DFT results

With r²SCAN ΔSCF on r²SCAN+rVV10 geometries, we obtain for a surface Pd atom (bonded to 9 Pd, and to W of the adsorbate; 0.1 Å above the adsorbate-free surface's top heavy atom; one of 2 alike) beside the adsorbed product of the step WCl5 → WCl4* + Cl* on pristine Pd(111) (θ = 0.95 nm⁻²) (remark: its lab check passed, but had no case like this; the product may have lower forms) a core-level Pd 3d5/2 binding energy (from the Fermi level, calibrated to one measured line) of 335.03 eV, a core-level Pd 3d5/2 binding-energy shift (relative to the substrate's own line) of -0.05 eV, an initial-state part of the Pd 3d5/2 shift (relative to the substrate's own line) of -0.41 eV and a final-state (screening) part of the Pd 3d5/2 shift (relative to the substrate's own line) of 0.36 eV.